DFT results

*CH₃CHCHC → *CH₂CHCHC + *H over Ru(101̄1) | harmonic transition-state theory on optB88-vdW//rev-vdW-DF2 (remark: the same calculation in rev-vdW-DF2 missed its lab check on barriers) | log10 of the forward rate constant in s⁻¹ (200 °C) 9.4 | log10 of the forward rate constant in s⁻¹ (300 °C) 9.9 | log10 of the forward rate constant in s⁻¹ (400 °C) 10.3 | log10 of the backward rate constant in s⁻¹ (300 °C, per site at unit coverages) 5.7
reaction Ti(CH3CH(CH3)O)(CH3C(CH3)O)* → Ti(CH3CH(CH3)O)* + CH3C(CH3)O* on Si-terminated C54-TiSi2(111) | harmonic transition-state theory on RPBE//rev-vdW-DF2 (remark: the barrier may be too low, as DFT didn't follow the whole path) | log10 of the forward rate constant in s⁻¹ (200 °C) 5.1 | log10 of the forward rate constant in s⁻¹ (300 °C) 6.6 | log10 of the forward rate constant in s⁻¹ (400 °C) 7.6 | log10 of the backward rate constant in s⁻¹ (300 °C, per site at unit coverages) 9.0
SiClF₃* ⟶ SiClF₂* + F* at the Si-terminated (011) facet of PtSi (lattice constants b < a < c) | harmonic transition-state theory on r²SCAN+rVV10//rev-vdW-DF2 (remark: the same calculation in rev-vdW-DF2 missed its lab check on barriers) | log10 of the forward rate constant in s⁻¹ (200 °C) 2.3 | log10 of the forward rate constant in s⁻¹ (300 °C) 4.0 | log10 of the forward rate constant in s⁻¹ (400 °C) 5.2 | log10 of the backward rate constant in s⁻¹ (300 °C, per site at unit coverages) -7.3 | log10 of the reaction probability per collision from the gas (300 °C) -9.2
the reaction SiCl2* → SiCl* + Cl* on Ni/Si-terminated NiSi(010) (axes b < a < c) | harmonic transition-state theory on optB88-vdW//rev-vdW-DF2 (remark: the same calculation in rev-vdW-DF2 missed its lab check on barriers; the surface itself rearranges) | log10 of the forward rate constant in s⁻¹ (200 °C) 8.3 | log10 of the forward rate constant in s⁻¹ (300 °C) 9.1 | log10 of the forward rate constant in s⁻¹ (400 °C) 9.6 | log10 of the backward rate constant in s⁻¹ (300 °C, per site at unit coverages) 6.0 | log10 of the reaction probability per collision from the gas (300 °C) 0.0
reaction cyclo[CH(Si)CHCHCHCH]* → (Cp)* + Si* on Si-terminated NbSi2(10-12) | harmonic transition-state theory on RPBE//rev-vdW-DF2 (remark: the barrier may be too low, as DFT didn't follow the whole path) | log10 of the forward rate constant in s⁻¹ (200 °C) 2.4 | log10 of the forward rate constant in s⁻¹ (300 °C) 4.5 | log10 of the forward rate constant in s⁻¹ (400 °C) 5.9 | log10 of the backward rate constant in s⁻¹ (300 °C, per site at unit coverages) 4.5
*BH₃ + *F → *BH₂ + *HF on Mo(111) | harmonic transition-state theory on rev-vdW-DF2 (remark: this method missed its lab check on barriers) | log10 of the forward rate constant in s⁻¹ (200 °C, per site at unit coverages) -0.6 | log10 of the forward rate constant in s⁻¹ (300 °C, per site at unit coverages) 1.8 | log10 of the forward rate constant in s⁻¹ (400 °C, per site at unit coverages) 3.5 | log10 of the backward rate constant in s⁻¹ (300 °C, per site at unit coverages) 12.2
dissociation step RhCl(CO)₂(ad) → RhCl(CO)(ad) + CO(ad) on Rh(111) precovered with 7.9 × 10¹⁴ CO/cm², in-plane cell area 1.01 nm² | harmonic transition-state theory on RPBE//rev-vdW-DF2 (remark: an adsorbed state may be short-lived; may be too fast, as any rise to the separated fragments isn't counted) | log10 of the forward rate constant in s⁻¹ (200 °C) 8.9 | log10 of the forward rate constant in s⁻¹ (300 °C) 9.5 | log10 of the forward rate constant in s⁻¹ (400 °C) 10.0
dissociation of adsorbed CH₃NH₂ into CH₃NH* and H* on Al-terminated RuAl(100) | harmonic transition-state theory on optB88-vdW//rev-vdW-DF2 (remark: the same calculation in rev-vdW-DF2 missed its lab check on barriers; the program warned about an electronic state) | log10 of the forward rate constant in s⁻¹ (200 °C) 4.2 | log10 of the forward rate constant in s⁻¹ (300 °C) 5.7 | log10 of the forward rate constant in s⁻¹ (400 °C) 6.8
CHOH* dissociation into CH* and OH* on the Co/Si-terminated CoSi(100) surface | harmonic transition-state theory on rev-vdW-DF2 (remark: this method missed its lab check on barriers) | log10 of the forward rate constant in s⁻¹ (200 °C) 5.1 | log10 of the forward rate constant in s⁻¹ (300 °C) 6.4 | log10 of the forward rate constant in s⁻¹ (400 °C) 7.4 | log10 of the backward rate constant in s⁻¹ (300 °C, per site at unit coverages) -2.6
dissociation of adsorbed CH₂NH₂ into CH₂NH* and H* on Al-terminated Al₃Ti(110) | harmonic transition-state theory on r²SCAN+rVV10//rev-vdW-DF2 (remark: the same calculation in rev-vdW-DF2 missed its lab check on barriers) | log10 of the forward rate constant in s⁻¹ (200 °C) 3.0 | log10 of the forward rate constant in s⁻¹ (300 °C) 4.7 | log10 of the forward rate constant in s⁻¹ (400 °C) 5.9 | log10 of the backward rate constant in s⁻¹ (300 °C, per site at unit coverages) 5.9
reaction Mo(CH3NCH2)(N(CH3)2)* → Mo(N(CH3)2)* + CH3NCH2* on Si-terminated hexagonal MoSi2(10-11) | harmonic transition-state theory on r²SCAN+rVV10//rev-vdW-DF2 (remark: the same calculation in rev-vdW-DF2 missed its lab check on barriers; only an estimate, as no saddle converged) | log10 of the forward rate constant in s⁻¹ (200 °C) 11.4 | log10 of the forward rate constant in s⁻¹ (300 °C) 11.6 | log10 of the forward rate constant in s⁻¹ (400 °C) 11.7 | log10 of the backward rate constant in s⁻¹ (300 °C, per site at unit coverages) 7.4
the reaction Ni(tmeda)* → Ni(CH3N(CH3)CH2CHN(CH3)CH3)* + H* on Ni(111), tmeda: tetramethylethylenediamine | harmonic transition-state theory on RPBE//rev-vdW-DF2 (remark: the barrier may be too low, as DFT didn't follow the whole path) | log10 of the forward rate constant in s⁻¹ (200 °C) 0.9 | log10 of the forward rate constant in s⁻¹ (300 °C) 3.2 | log10 of the forward rate constant in s⁻¹ (400 °C) 4.8 | log10 of the backward rate constant in s⁻¹ (300 °C, per site at unit coverages) 5.4
reaction COH* → OH* + C* on N-terminated ε-TaN(10-11) | harmonic transition-state theory on RPBE//rev-vdW-DF2 | log10 of the forward rate constant in s⁻¹ (200 °C) 5.0 | log10 of the forward rate constant in s⁻¹ (300 °C) 6.4 | log10 of the forward rate constant in s⁻¹ (400 °C) 7.4 | log10 of the backward rate constant in s⁻¹ (300 °C, per site at unit coverages) -3.3
elementary step SiH₃OC(CH₃)(CHC(CH₃)(O))(ads) → acac(ads) + SiH₃(ads) on the Ir(211) surface, acac: acetylacetonate | harmonic transition-state theory on r²SCAN+rVV10//rev-vdW-DF2 (remark: the same calculation in rev-vdW-DF2 missed its lab check on barriers; a lower, chelated state may have been missed; the path may rise further; the barrier may be far too high, as the path may not begin at the reactant's lowest pose; it probably has a faster way to split; only an estimate, as no saddle converged; a reactant or product has no intact minimum; further bonds break past the saddle) | log10 of the forward rate constant in s⁻¹ (200 °C) 9.2 | log10 of the forward rate constant in s⁻¹ (300 °C) 9.8 | log10 of the forward rate constant in s⁻¹ (400 °C) 10.2
the reaction CH3NH* → CH3N* + H* on Al-terminated γ-TiAl(110) | harmonic transition-state theory on RPBE//rev-vdW-DF2 | log10 of the forward rate constant in s⁻¹ (200 °C) 3.7 | log10 of the forward rate constant in s⁻¹ (300 °C) 5.4 | log10 of the forward rate constant in s⁻¹ (400 °C) 6.5 | log10 of the backward rate constant in s⁻¹ (300 °C, per site at unit coverages) 1.7
dissociation of adsorbed SiCl₂F₂ into SiClF₂* and Cl* on Si-terminated CoSi₂(111) | harmonic transition-state theory on RPBE//rev-vdW-DF2 (remark: the reactant is unbound in this method, so this means little) | log10 of the forward rate constant in s⁻¹ (200 °C) -1.6 | log10 of the forward rate constant in s⁻¹ (300 °C) 0.8 | log10 of the forward rate constant in s⁻¹ (400 °C) 2.5